Calculated properties

B2AsN (Cm) by DFT (PBEsol) → density 4.935 g/cm³, mean distance to the nearest neighbour 1.713 Å, lattice constant a 5.151 Å, lattice constant b 8.856 Å, lattice constant c 4.893 Å, β of the conventional cell 90.19 °
Zn4Te3Se (P-43m) by DFT (PBE) → density 5.365 g/cm³, mean distance to the nearest neighbour 2.583 Å, lattice constant a 6.072 Å, mean distance from Te to its 4 nearest neighbours 2.662 Å, mean distance from Se to its 4 nearest neighbours 2.535 Å
FeW (Pm-3m) by DFT (PBEsol) → density 15.09 g/cm³, mean distance to the nearest neighbour 2.578 Å, mean distance from W to its 8 nearest neighbours 2.578 Å, mean distance from Fe to its 8 nearest neighbours 2.578 Å
YIn3As2Br6 (Fmmm) by DFT (PBEsol) → density 4.961 g/cm³, mean distance to the nearest neighbour 2.719 Å, lattice constant a 11.03 Å, lattice constant b 11.34 Å, lattice constant c 11.38 Å, mean distance from Y to its 6 nearest neighbours 2.823 Å
lanthanum aluminum gallium oxide La4Al3GaO12 (R-3) by DFT (PBEsol) → density 6.756 g/cm³, mean distance to the nearest neighbour 2.016 Å, lattice constant a 5.399 Å, lattice constant c 26.24 Å, mean distance from Ga to its 6 nearest neighbours 1.963 Å, mean distance from Al to its 6 nearest neighbours 1.905 Å
nickel platinum palladium silicide NiPt2Pd3Si3 (Amm2) by DFT (PBEsol) → density 11.61 g/cm³, mean distance to the nearest neighbour 2.403 Å, lattice constant a 3.458 Å, lattice constant b 11.16 Å, lattice constant c 6.315 Å, mean distance from Pt to its 4 nearest neighbours 2.515 Å
nickel aluminum gallium silicide Ni12AlGaSi2 (I4/mmm) by DFT-LDA → density 8.607 g/cm³, mean distance to the nearest neighbour 2.411 Å, lattice constant a 4.894 Å, lattice constant c 13.81 Å, mean distance from Ga to its 12 nearest neighbours 2.469 Å, mean distance from Al to its 12 nearest neighbours 2.469 Å
MgZnSiGeO6 (R3) by DFT (PBE) → density 4.914 g/cm³, mean distance to the nearest neighbour 1.864 Å, lattice constant a 4.910 Å, lattice constant c 13.90 Å, mean distance from Ge to its 6 nearest neighbours 1.925 Å, mean distance from Si to its 6 nearest neighbours 1.820 Å